{"compound": "V3W2", "space_group": "C2/m", "system": "no spin", "method": "r2SCAN", "modulus of rigidity [GPa]": 59.2, "Young modulus [GPa]": 164}
{"compound": "Ba2TiO4", "space_group": "I4/mmm", "method": "r2SCAN", "modulus of rigidity [GPa]": 58, "Young modulus [GPa]": 148}
{"compound": "ZrGeO4", "space_group": "I41/a", "method": "r2SCAN", "modulus of rigidity [GPa]": 98, "Young modulus [GPa]": 256}
{"compound": "AgF6Nb", "space_group": "R-3, no. 148", "method": "r²SCAN+rVV10", "modulus of rigidity [GPa]": 6, "Young modulus [GPa]": 17}
{"compound": "Cs2ZrF6 (cesium hexafluorozirconate)", "space_group": "P-3m1, no. 164", "method": "r2SCAN", "modulus of rigidity [GPa]": 12, "Young modulus [GPa]": 32}
{"compound": "Ca2NiO6Te", "space_group": "P2_1/c, no. 14", "method": "r²SCAN+U", "modulus of rigidity [GPa]": 74, "Young modulus [GPa]": 190}
{"compound": "full-Heusler Co2GaHf", "method": "r2SCAN", "modulus of rigidity [GPa]": 96, "Young modulus [GPa]": 241}
{"compound": "MgAgAs-type AuScSn", "method": "r2SCAN", "modulus of rigidity [GPa]": 51, "Young modulus [GPa]": 131}